First-principles data

PBEsol ΔSCF on r2SCAN+rVV10 geometries run on uncovered (111) face of copper, surface Cu atom (bonded to 9 Cu, and to O of the adsorbate; 0.1 Å above the adsorbate-free surface's top heavy atom; one of 4 alike) beside the adsorbed product of the step O2 → O* + O* (O2 dissociates at its O-O bond), coverage 1.14 × 10¹⁴ cm⁻² (remark: the product may have lower forms) finished: Cu 2p3/2 core-level binding energy (CLBE, Fermi-level reference, aligned to one measured peak) = 932.42 eV, copper 2p3/2 core-electron binding energy shift (ΔCEBE) from the same level in the substrate = -0.39 eV